First-principles data

r2SCAN meta-GGA predicts that Ta at the coincidence interface of Ir(111) with β-Si3N4(0001) (one solute atom per 1.60 nm², matched at 25:3 surface cells, rotated by 30°, Si3N4 strained by 3.2% and 3.2%) (remark: not checked against measurements; an idealized interface, with no sites tried inside the Si3N4; the fracture surfaces are metastable; includes a transfer of charge that parted faces wouldn't have) has an E_seg^FS, solute from a bulk substitutional site in Ir to the Si3N4 fracture surface (negative = binding) of 2.58 eV.